bare (100) face of TiN, reaction Ru(tmm)(CO)3 → Ru(tmm)(CO)2* + CO* (Ru(tmm)(CO)3 = tricarbonyl(trimethylenemethane)ruthenium) at a full inhibitor layer of phenylphosphonic acid (bound by PhPO3H2 → PC6H6O3* + ½ H2; 4.5 per nm²), cell footprint 1.78 nm² by optB88-vdW//r2SCAN+rVV10 (remark: not checked against measurements; from a constrained structure, not a true saddle; its electronic state is in doubt) → activation barrier from the adsorbed state 4.50 eV
a-HfO2 with an OH site density of 6.7 sites/nm², reaction [C2H5O]* + Hf(NEtMe)4 → NEtMe* + [C2H5O]Hf(NEtMe)3 (Hf(NEtMe)4 = tetrakis(ethylmethylamido)hafnium) at a full inhibitor layer of ethanol (bound by EtOH + OH* → C2H5O* + H2O; 5.9 per nm²), cell footprint 1.19 nm² by ωB97M-V//r2SCAN+rVV10 (remark: not checked against measurements; from a constrained structure, not a true saddle; one patch of a glass that a learned potential made) → ΔETS (vs. separated reactants) 1.58 eV
bare tungsten(110), reaction MoO2Cl2 → MoOCl2* + O* at a full inhibitor layer of aniline (bound by aniline → C6H6N* + ½ H2; 2.7 per nm²), cell footprint 1.48 nm² by r2SCAN+rVV10 (remark: not checked against measurements; other bonds change too) → ΔE_rxn (separated reactants → adsorbed products) -3.45 eV
amorphous SiO2 with 4.1 OH per nm², reaction Co(CO)3(NO) → Co(CO)2(NO)* + CO at a full inhibitor layer of (dimethylamino)trimethylsilane (bound by SiMe3(NMe2) + H* → SiC3H9* + C2H7N; 2.8 per nm²), 1.45 nm² cell by ωB97M-V//r2SCAN+rVV10 (remark: not checked against measurements; its electronic state is in doubt; one patch of a glass that a learned potential made; the slab has a lower form) → ΔETS (vs. separated reactants) 0.64 eV, activation barrier from the adsorbed state 1.17 eV, increase in TS energy caused by the inhibitor, relative to the uninhibited surface, each at its best site 0.24 eV, ΔE_rxn (separated reactants → adsorbed products) 0.60 eV, reaction energy between isolated reactants and isolated products 0.74 eV